Computed values

Q: What does PBEsol+U give for GdSc4 in I4/mmm, #139 (remark: not the ground state)?
A: The mean density of states in a window of roughly ±0.2 eV centred on EF is 1.739 states/eV per atom, the DOS spin polarization near EF is -2.23 % and the maximum local spin moment is 7.064 Bohr magnetons.

Task: estimate the r2SCAN+rVV10 result for Sc2PdRh in P4/mmm.
Answer: mean density of states in a window of roughly ±0.2 eV centred on EF 0.492 states/eV per atom and average Fermi velocity 5.805 10⁵ m/s